Calculated properties

Compound, Space group, Case, Theory, Result, expt.
tetragonal BaTiO3, P4mm, -, r2SCAN meta-GGA, high-frequency dielectric constant ε∞ (r2SCAN) 5.45, electronic permittivity = 5.76 (square of refractive index)
GaCdON, "Pca2_1, No. 29", -, r2SCAN+rVV10, G-modulus 52 GPa; Young's modulus E 140 GPa, -
Al6Ta10B, "P-31m, No. 162", -, r2SCAN meta-GGA, calculated Eg 0.00 eV, -
Sn2Cd2Sb3As, "C2, No. 5", -, HSE06 hybrid DFT, calculated direct band gap 0.16 eV, -
CuZr2Si2(001), "C2/m, No. 12", -, r2SCAN meta-GGA, E_surf 1.91 J/m², -
CdLi2GeTe4, "I-42m, No. 121", "temperature: 300, mass of: Li, mass: 108.0", "Boltzmann equation in the hybrid HSE06, with Li's mass set to 108", "relative coherence contribution to the lattice thermal conductivity at 300 K (BTE, HSE06, mass of one element modified) 3.82 %; proportion of heat-carrying phonon scattering due to 4-phonon interactions at 300 K (Peierls-Boltzmann equation, HSE06 hybrid functional, one element assigned a different mass) 15.8 %; κL-weighted median phonon MFP at 300 K (HSE06 BTE, one element's atomic mass modified) 56.1 nm; HSE06 phonon BTE thermal conductivity in the a direction at 300 K with a modified mass for one atomic species 2.37 W m⁻¹ K⁻¹; κL along b at 300 K (BTE, HSE06, one element's mass modified) 2.37 W m⁻¹ K⁻¹; κph parallel to c at 300 K from the Peierls–Boltzmann equation at the HSE06 level, with one element assigned a different mass 1.36 W m⁻¹ K⁻¹", -
CuCaSF, "P4/nmm, No. 129", -, r2SCAN+rVV10, enthalpy of formation -2.32 eV per atom, -
chalcopyrite MgSiAs2, I-42d, -, r2SCAN meta-GGA, c-axis lattice thermal conductivity at 300 K from the Boltzmann transport equation with r2SCAN 21.35 W m⁻¹ K⁻¹, -